First-principles data

| compound | system | method | remark | electric quadrupole coupling constant C_Q of the O-17 nucleus [MHz] |
|---|---|---|---|---|
| amorphous oxide with a metal composition of In:Ga:Zn = 2:2:1 | O atom (bonded to 3 In and 1 Ga; 2.96 Å from the defect) at interstitial H (charge -1; as H on metal; nearest metals Ga at 1.6 Å, Ga at 2.4 Å, Zn at 2.5 Å, Zn at 3.0 Å and In at 3.5 Å) | LAK on r2SCAN geometries | such values missed their lab check; a learned potential made the glass; usually not the lowest form at this charge; includes a lasting rearrangement of the glass | 2.06 |